Simulation summary

| Compound | Symmetry | System | Functional | Remark | Result |
|---|---|---|---|---|---|
| Sc₂CrMn₂Fe | C2/m, #12 | - | EV93 | doubtful | net magnetic moment 0.5 μB per atom |
| Ti₃Fe₂Zn | P4/mmm, #123 | under 7.5 GPa | r2SCAN meta-GGA | without LO-TO splitting | highest zone-center phonon frequency 373 cm⁻¹ |
| RbNaZrF6 | P312 | - | PET-MAD-S 1.6 (machine-learned potential) | - | bulk modulus 23 GPa |
| SrCuGe₃ | I4mm, #107 | - | HISS | - | volume 20 Å³ per atom |
| MoAl5 | P-62m | - | MS1 | - | density of states within about 0.2 eV of the Fermi level 0.559 states/eV per atom |
| ordered Sn₀.₅Ge₁.₅C₃ | I4̄m2, #119 | - | DFT (PBEsol) | - | density of states within about 0.2 eV of the Fermi level 0.085 states/eV per atom |
| VRuGe | P6̄m2, #187 | - | r2SCAN meta-GGA | - | density 8.909 g/cm³; mean distance to the nearest neighbour 2.529 Å; lattice constant a 4.164 Å; lattice constant c 2.788 Å; mean distance from the V site to its 14 nearest neighbours 2.780 Å |
| B₂NP | I4̄2d, #122 | - | RPA@r2SCAN | - | formation energy -0.5 eV per atom |